Simulation summary

Crystal & Case & Functional & Remark & Activation energy of diffusion for the defect in the +1 charge state, 100–400 °C [eV] & Base-10 logarithm of the diffusivity prefactor D_0 in cm²/s in the +1 charge state, 100–400 °C \\
\hline
hydrogen interstitial in low-density a-InGaZnO4 with a density of 5.24 g cm⁻³ & N = 168 atoms, sample 1 & HSE06 + transition-state theory with r2SCAN prefactors & a learned potential made the glass; the activation energy is too high, to judge by measurements & 1.21 & -1.2 \\